DFT results

dimerized Ge(100) (2×1) with one Ge-H bond on every dimer atom vs. a-SiO₂ with [OH] = 4.1 nm⁻², initial uptake of Si2H6 with no inhibitor, partial pressure of the precursor: 10 Pa; transition-state theory on r2SCAN+rVV10 (no better than guessing on published processes) (remark: this method missed its lab check on sticking probabilities; first steps on ideal surfaces, not a film's selectivity; one patch of a glass that a learned potential made; the slab has a lower form; this approach missed its lab check on selectivity); log10 of the uptake rate on H-terminated Ge over that on SiO2 (400 °C): -1.9; log10 of the uptake rate on H-terminated Ge over that on SiO2 (500 °C): -1.3; log10 of the uptake rate on H-terminated Ge over that on SiO2 (600 °C): -0.9